We ran DFT (PBEsol) on GeSi5N8 (Pm) (+0.75% biaxial strain in the (001) plane) and found that its lattice constant a is 7.736 Å, its lattice constant b is 2.961 Å, its lattice constant c is 7.683 Å, its density is 3.547 g/cm³, its mean distance to the nearest neighbour is 1.745 Å and its shortest distance from N to its first shell of neighbours is 1.721 Å.
We ran DFT (r2SCAN) on Na9Ga4 (Cmcm) (at 2 GPa) and found that its lattice constant a is 5.179 Å, its lattice constant b is 8.974 Å, its lattice constant c is 26.25 Å, its density is 2.644 g/cm³, its mean distance to the nearest neighbour is 2.814 Å and its shortest distance from Na to its first shell of neighbours is 2.916 Å.
When OsRh3B8 (Amm2) (-0.8% biaxial strain in the (001) plane) is calculated with DFT-LDA, the lattice constant a is 4.574 Å, the lattice constant b is 5.747 Å, the lattice constant c is 8.007 Å, the density is 9.236 g/cm³, the mean distance to the nearest neighbour is 1.890 Å and the shortest distance from Os to its first shell of neighbours is 2.131 Å.
We ran PBE+D3(BJ) on W2Mo2S5Se3 (Cm) and found that its lattice constant a is 25.39 Å, its lattice constant b is 3.201 Å, its lattice constant c is 5.536 Å, its density is 7.224 g/cm³, its mean distance to the nearest neighbour is 2.432 Å and its β of the conventional cell is 102.2 °.
We ran DFT (r2SCAN) on Pb3Zr2O7 (I4/mmm) (at 6 GPa) and found that its lattice constant a is 4.104 Å, its lattice constant c is 20.79 Å, its density is 8.689 g/cm³, its mean distance to the nearest neighbour is 2.171 Å, its shortest distance from Zr to its first shell of neighbours is 2.053 Å and its longest distance from Zr to its first shell of neighbours is 2.107 Å.
We ran DFT (PBE) on Ce2SnSiO8 (I-4m2) (-1% biaxial strain in the (110) plane) and found that its lattice constant a is 7.191 Å, its lattice constant c is 6.588 Å, its density is 5.412 g/cm³, its mean distance to the nearest neighbour is 1.885 Å, its shortest distance from Ce to its first shell of neighbours is 2.225 Å and its longest distance from Ce to its first shell of neighbours is 2.396 Å.
When CdHg2Te3 (C2) (-0.75% uniaxial strain along [100]) is calculated with DFT (PBEsol), the lattice constant a is 7.733 Å, the lattice constant b is 4.542 Å, the lattice constant c is 10.24 Å, the density is 8.281 g/cm³, the mean distance to the nearest neighbour is 2.746 Å and the shortest distance from Cd to its first shell of neighbours is 2.797 Å.
When SmCo4Sb12 (Im-3) is calculated with DFT (PBE), the lattice constant a is 9.206 Å.